PtPdCuGa intermetallic (P4mm, #99) by PET-OMAD-S (machine-learned potential) => lowest zone-center optical phonon frequency (negative if imaginary) 87.67 cm-1
InAlN2 (indium aluminum nitride) (Pca21, #29) by GLLB-SC => mh* (harmonic average over directions) 0.840 m_0